Within HSEsol, orthorhombic GaAl$_4$Sb$_5$ (space group Imm2, orthorhombic) is found to have a ΔE$_f$ of -0.25 eV atom⁻¹. cubic Ti$_3$Mn (space group Fm$\bar{3}$m, cubic) was studied in r2SCAN+rVV10, where its ΔE$_f$ equals -0.06 eV atom⁻¹.